First-principles data

orthorhombic Ca₂CuMo (Pmma, #51) by r²SCAN → E_form 0.00 eV atom⁻¹
monoclinic bismuth(III) phosphate (C2/c, #15) by r²SCAN → E_form -2.04 eV atom⁻¹; vs lab value: BiPO4 (monoclinic, P21/c): formation enthalpy -2.026 eV/atom